Computed values

an independent-particle absorption spectrum (r2SCAN, shifted to HSE06's gap) predicts that Se2 Te1 in C2, monoclinic has a theoretical absorption onset relative to the band gap of 0.06 eV, a 589 nm birefringence of 0.486 and a refractive index at a wavelength of 589 nm of 5.73. an independent-particle absorption spectrum (r2SCAN, shifted to HSE06's gap) predicts that Hf2 La2 O5 S2 in I4/mmm, tetragonal has a theoretical absorption onset relative to the band gap of 0.70 eV, a 589 nm birefringence of 0.022 and a refractive index at a wavelength of 589 nm of 2.25. an independent-particle absorption spectrum (r2SCAN+rVV10, shifted to HSE06's gap) gives B1 Li1 O4 Si1 in I-4, tetragonal (gap: HSE06, wavelength: 589, thickness: 500) a theoretical absorption onset relative to the band gap of 0.56 eV, a refractive index at a wavelength of 589 nm of 1.60 and a 589 nm birefringence of 0.002. an independent-particle absorption spectrum (r2SCAN, shifted to HSE06's gap) gives Hf1 N4 Zr2 in Cmcm, orthorhombic a theoretical absorption onset relative to the band gap of 0.80 eV, a 589 nm birefringence of 0.523 and a refractive index at a wavelength of 589 nm of 3.33. an independent-particle absorption spectrum (r2SCAN+rVV10, shifted to G0W0's gap) gives ordered Mg0.2Zn0.8Te in P3m1, trigonal a theoretical absorption onset relative to the band gap of 0.12 eV, a 589 nm birefringence of 0.004 and a refractive index at a wavelength of 589 nm of 2.74. an independent-particle absorption spectrum (r2SCAN, shifted to HSE06's gap) predicts that Al1 C1 O1 Y1 in R-3m, rhombohedral has a theoretical absorption onset relative to the band gap of 0.82 eV, a 589 nm birefringence of 0.174 and a refractive index at a wavelength of 589 nm of 2.89. an independent-particle absorption spectrum (r2SCAN+rVV10, shifted to HSE06's gap) gives In2AsP in P-4m2 a theoretical absorption onset relative to the band gap of 0.06 eV. an independent-particle absorption spectrum (r2SCAN, shifted to HSE06's gap) predicts that Al8 Ge1 O14 in Pmc21, orthorhombic has a theoretical absorption onset relative to the band gap of 1.36 eV, a 589 nm birefringence of 0.002 and a refractive index at a wavelength of 589 nm of 1.63. an independent-particle absorption spectrum (r2SCAN+rVV10, shifted to HSE06's gap) predicts that Ga1 Li1 Se3 Zn1 in Cm, monoclinic has a theoretical absorption onset relative to the band gap of 0.20 eV, a 589 nm birefringence of 0.008 and a refractive index at a wavelength of 589 nm of 2.54. an independent-particle absorption spectrum (r2SCAN+rVV10, shifted to G0W0's gap) gives Mg3ZnTe4 in P-43m a theoretical absorption onset relative to the band gap of 0.02 eV, a 589 nm birefringence of 0.000 and a refractive index at a wavelength of 589 nm of 2.38. an independent-particle absorption spectrum (r2SCAN, shifted to G0W0's gap) gives AgSbSiO5 in Pnna (gap: G0W0, wavelength: 589, thickness: 500) a theoretical absorption onset relative to the band gap of 0.93 eV, a refractive index at a wavelength of 589 nm of 1.72 and a 589 nm birefringence of 0.025. an independent-particle absorption spectrum (r2SCAN, shifted to HSE06's gap) gives CuAu-I In0.5Al0.5As a theoretical absorption onset relative to the band gap of 0.06 eV, a 589 nm birefringence of 0.081 and a refractive index at a wavelength of 589 nm of 3.45. an independent-particle absorption spectrum (r2SCAN, shifted to HSE06's gap) gives Nd1 Sb3 Te6 in P21/m, monoclinic (remark: 4f levels left out) a theoretical absorption onset relative to the band gap of 0.24 eV, a 589 nm birefringence of 0.437 and a refractive index at a wavelength of 589 nm of 4.98. an independent-particle absorption spectrum (r2SCAN+rVV10, shifted to HSE06's gap) predicts that Cs2 Mg3 Te4 in Ibam, orthorhombic has a theoretical absorption onset relative to the band gap of 0.40 eV, a 589 nm birefringence of 0.004 and a refractive index at a wavelength of 589 nm of 2.30. an independent-particle absorption spectrum (r2SCAN, shifted to HSE06's gap) gives Ta2O5 in C2 a theoretical absorption onset relative to the band gap of 0.53 eV, a 589 nm birefringence of 0.288 and a refractive index at a wavelength of 589 nm of 2.34. When Ta2O5 (phase not stated) is measured, the refractive index is 2.28 (at 400 nm). an independent-particle absorption spectrum (r2SCAN+U, shifted to HSE06's gap) predicts that tetragonal spinel copper chromite (gap: HSE06, wavelength: 589, thickness: 30) has a theoretical absorption onset relative to the band gap of 0.16 eV, a refractive index at a wavelength of 589 nm of 2.79 and a 589 nm birefringence of 0.253. an independent-particle absorption spectrum (r2SCAN, shifted to G0W0's gap) gives ordered GaSb0.125As0.875 in F-43m, cubic a theoretical absorption onset relative to the band gap of 0.06 eV, a 589 nm birefringence of 0.000 and a refractive index at a wavelength of 589 nm of 3.83. an independent-particle absorption spectrum (r2SCAN, shifted to HSE06's gap) predicts that La2 O5 Se2 Zr2 in I4/mmm, tetragonal has a theoretical absorption onset relative to the band gap of 0.48 eV, a 589 nm birefringence of 0.032 and a refractive index at a wavelength of 589 nm of 2.39. r2SCAN predicts that Ag2 Cd1 S1 Si1 Te3 in Cm, monoclinic (gap: own, wavelength: 589, thickness: 500) has a theoretical absorption onset relative to the band gap of 0.28 eV, a theoretical Kane energy EP of the lowest direct interband transition of 1.57 eV, a refractive index at a wavelength of 589 nm of 3.21 and a 589 nm birefringence of 0.318. an independent-particle absorption spectrum (r2SCAN, shifted to HSE06's gap) predicts that Ga2 S5 in C2/m, monoclinic has a theoretical absorption onset relative to the band gap of 0.69 eV, a 589 nm birefringence of 1.292 and a refractive index at a wavelength of 589 nm of 3.19. an independent-particle absorption spectrum (r2SCAN, shifted to HSE06's gap) predicts that Cu1 In3 Sb2 Te2 in P-4m2, tetragonal has a theoretical absorption onset relative to the band gap of 0.04 eV, a 589 nm birefringence of 0.296 and a refractive index at a wavelength of 589 nm of 3.65. an independent-particle absorption spectrum (r2SCAN, shifted to HSE06's gap) gives Al1 B2 O6 Sc1 in R-3, rhombohedral a theoretical absorption onset relative to the band gap of 0.32 eV, a 589 nm birefringence of 0.053 and a refractive index at a wavelength of 589 nm of 1.79. an independent-particle absorption spectrum (r2SCAN, shifted to HSE06's gap) predicts that Ba1 Ca1 Si1 in Pnma, orthorhombic has a theoretical absorption onset relative to the band gap of 0.03 eV. an independent-particle absorption spectrum (r2SCAN, shifted to HSE06's gap) gives orthorhombic zinc germanium nitride a theoretical absorption onset relative to the band gap of 0.05 eV, a 589 nm birefringence of 0.020 and a refractive index at a wavelength of 589 nm of 2.30. Experimentally, ZnGeN2 (Pna21) has a refractive index of 2.46 (film, at 632.8 nm, along c, ellipsometry). an independent-particle absorption spectrum (r2SCAN+U, shifted to HSE06's gap) gives La2MgMnO6 in P21/c (gap: HSE06, wavelength: 193, thickness: 500) a theoretical absorption onset relative to the band gap of 0.22 eV, a refractive index at a wavelength of 193 nm of 2.54 and a 193 nm birefringence of 0.116. an independent-particle absorption spectrum (r2SCAN+rVV10, shifted to HSE06's gap) gives scheelite-type hafnium germanate (gap: HSE06, wavelength: 589, thickness: 500) a theoretical absorption onset relative to the band gap of 0.24 eV, a refractive index at a wavelength of 589 nm of 2.03 and a 589 nm birefringence of 0.050. an independent-particle absorption spectrum (r2SCAN+D4, shifted to HSE06's gap) gives Sb1 Sc1 Te3 in Pnma, orthorhombic a theoretical absorption onset relative to the band gap of 0.16 eV, a 589 nm birefringence of 1.025 and a refractive index at a wavelength of 589 nm of 4.71. an independent-particle absorption spectrum (r2SCAN, shifted to G0W0's gap) gives N3 Na1 Si2 in Cmc21, orthorhombic a theoretical absorption onset relative to the band gap of 0.77 eV, a 589 nm birefringence of 0.051 and a refractive index at a wavelength of 589 nm of 1.90. an independent-particle absorption spectrum (r2SCAN, shifted to HSE06's gap) predicts that Zn2NiTa2O8 in C2/c has a theoretical absorption onset relative to the band gap of 0.45 eV, a 589 nm birefringence of 0.030 and a refractive index at a wavelength of 589 nm of 2.05. r2SCAN gives Al1 B1 Cu2 Se4 in I-4, tetragonal (gap: own, wavelength: 589, thickness: 500) a theoretical absorption onset relative to the band gap of 0.16 eV, a theoretical Kane energy EP of the lowest direct interband transition of 2.35 eV, a refractive index at a wavelength of 589 nm of 2.88 and a 589 nm birefringence of 0.008. an independent-particle absorption spectrum (r2SCAN, shifted to HSE06's gap) predicts that lithium ditungstate (Li2W2O7) in P-1, triclinic (gap: HSE06, wavelength: 589, thickness: 500) has a theoretical absorption onset relative to the band gap of 0.10 eV, a refractive index at a wavelength of 589 nm of 2.03 and a 589 nm birefringence of 0.115. an independent-particle absorption spectrum (r2SCAN+rVV10, shifted to G0W0's gap) predicts that Mg1 Na2 Sn1 Te4 in C2, monoclinic has a theoretical absorption onset relative to the band gap of 0.26 eV, a 589 nm birefringence of 0.302 and a refractive index at a wavelength of 589 nm of 2.84.